Computed values

Within HSE06, an indium–sulfur defect pair (In_Ga–S_O) in β-gallium oxide (remark: In_Ga–S_O(+4) may not be converged; S_O(+4) may not be converged; the host may rearrange around S_O(+4)) is found to have an association energy for Fermi level at the host's own trapped hole's level (positive if bound) of -0.17 eV.